Calculated properties

crystal  case  functional  kinetic energy of Si along the surface normal at t = 4.44 fs [eV]  kinetic energy of Si along the surface normal at t = 9.16 fs [eV]  kinetic energy of Si along the surface normal at t = 13.32 fs [eV]  kinetic energy of Si along the surface normal at t = 18.73 fs [eV]  kinetic energy of Si along the surface normal at t = 23.74 fs [eV]  kinetic energy of Si along the surface normal at t = 30.65 fs [eV]
initially bare β-Si3N4(10-10), then modified (2 N replaced by 3 O: 0.8 per nm²)  recoil ejection of Si from the surface, kick along the outward normal to the Si atom, which has 3 Si-N and 1 Si-O bonds to the surface and lies 2.20 Å below the highest atom, 1.32 nm² cell at 0 K, one trajectory after a recoil of 22.26 eV  r2SCAN molecular dynamics  20.14  17.59  15.93  12.73  10.28  7.08